Simulation summary

* PdSeS in P21/c, (010) surface, 5.8 Å film: PET-OMAD-S (machine-learned potential) surface energy σ 0.45 J m-2